Computed values

r²SCAN+rVV10 on r²SCAN geometries run on clean W(100), one impact of a neutral 25 eV He atom, perpendicular impact, aimed 0.93 Å laterally from a surface W at the very top and 1.44 Å from a deeper W 1.5 Å beneath the top, 0 K slab, at the instant of greatest force on the projectile (remark: not checked against measurements; one trajectory, not a mean) finished: potential energy V (zero for the slab at rest with the projectile far away) = 21.87 eV
PBEsol on r²SCAN geometries run on amorphous SiO2 (1.4 free OH nm⁻²), one impact of a neutral 25 eV Kr atom, at normal incidence, lateral offsets 0.34 Å from O (0.6 Å down from the top) and 1.46 Å from Si (1.2 Å down from the top), surface at 0 K, at F_max on the projectile (remark: not checked against measurements; one trajectory, not a mean; a learned potential made the glass) finished: potential energy V (zero for the slab at rest with the projectile far away) = 5.63 eV
PBEsol on r²SCAN geometries run on pristine Si(100) in the p(2×2) asymmetric-dimer structure, one impact of a neutral 25 eV N atom, perpendicular impact, aimed 1.79 Å laterally from a surface Si at the very top and 0.84 Å from a deeper Si 1.4 Å beneath the top, 0 K slab, at the instant of greatest force on the projectile (remark: not checked against measurements; one trajectory, not a mean) finished: potential energy V (zero for the slab at rest with the projectile far away) = 5.86 eV
PBEsol on r²SCAN geometries run on bare m-HfO2(-111) surface, one impact of a neutral 25 eV Ar atom, θ = 30°, impact parameters 0.55 Å to Hf at 1.2 Å below the top and 1.68 Å to O at 0.6 Å below the top, T = 0 K, snapshot at maximum force on the projectile (remark: not checked against measurements; one trajectory, not a mean) finished: potential energy V (zero for the slab at rest with the projectile far away) = 18.26 eV